Relaxed structures from a DFT study of a free-standing 0.64 nm diameter [001] nanowire of Cu3Al (Pmmn); with the a axis shorter than b, 12 atoms per repeat

They can include metastable forms, forms that only their symmetry keeps from distorting, and reference structures, such as a clean host or a free molecule. Many lattices were held, and may come from another functional.

A wire (3 Al and 9 Cu atoms), relaxed in PBEsol:
12
Lattice="4.4724 0 0 0 17.1 0 0 -8.55 14.809" pbc="T F F"
Cu 0.808 4.15 5.118
Cu 3.796 6.075 5.324
Al 2.995 3.994 6.239
Cu 1.444 2.118 6.42
Cu 1.567 6.161 6.356
Cu 0.659 4.115 7.517
Cu 3.746 6.167 7.711
Cu 3.721 2.075 7.763
Al 1.509 2.032 8.846
Al 1.536 6.156 8.811
Cu 2.918 4.131 8.868
Cu 0.651 4.125 9.88

A wire (3 Al and 9 Cu atoms), relaxed in r2SCAN:
12
Lattice="4.4724 0 0 0 17.1 0 0 -8.55 14.809" pbc="T F F"
Cu 0.881 4.051 4.934
Cu 4.122 5.912 5.738
Al 3.03 3.678 5.855
Cu 1.257 2.05 6.404
Cu 1.918 5.912 6.637
Cu 0.457 4.112 7.309
Cu 3.483 2.06 7.718
Cu 4.023 6.265 8.121
Cu 2.719 4.187 8.629
Al 1.236 2.224 8.819
Al 1.793 6.399 9.035
Cu 0.431 4.45 9.655
